{"formula": "F-covered Pd(111) at a coverage of 30.5 F atoms/nm², starting from the clean surface", "case": "reaction 1/2 F2(g) → F(surface), 0.79 nm² cell", "xc": "r2SCAN+rVV10", "remark": "this method missed its lab check; a rebuilt layer, which a real surface needn't reach; its electronic state is in doubt; r2SCAN+rVV10's magnetism here may be an artefact", "mean energy change of the reaction on going from zero to this coverage [eV]": -2.13, "average ΔE of reaction over the coverage range from 22.9 per nm² to the present coverage [eV]": -2.06}